hydroxylated α-cristobalite SiO2(101) (single silanols, 4.9 OH/nm²), C atom (in C8H14HfNO; bonded to 3 H and N; one of 2 alike) of the adsorbed product of the step O-Hf(C5H5)(NMe2)2* + MeOH → O-Hf(C5H5)(NMe2)(OMe)* + HNMe2 (earlier: HfCp(NMe2)3 binds at O-H and loses NMe2 as HNMe2), adsorbate coverage of 0.61 per nm² / r²SCAN on r²SCAN+rVV10 geometries (remark: the product may have lower forms) / Bader charge of C (ground state) 0.38 e / Bader charge of C (with the core hole, counting its charge) -0.74 e / adsorbate's gain of Bader electrons with the core hole (which overstates the charge transfer) 0.07